amorphous In-Ga oxide (In:Ga = 2:1), O atom (bonded to 2 In and 1 Ga at 1.87 to 2.07 Å), defect-free, quenched sample 8 by r²SCAN (remark: such values missed their lab check; a learned potential made the glass) → ¹⁷O C_Q 3.96 MHz, electric field gradient asymmetry parameter 0.33